Formula & Symmetry & Case & Theory & E$_f$ [eV] \\
\hline
BaNb$_5$O$_8$ & P4/m & neutral Nb-site vacancy (5-fold site), 28-atom cell, from the pure elements & MACE-MPA-0 (machine-learned potential) & 2.98 \\